DFT results

With ωB97X-D3(BJ), we obtain for gaseous V(SiH3)3⁺ (quartet, rearranged, cation of: tris(silyl)vanadium) a shortest vanadium–silicon distance of 2.514 Å.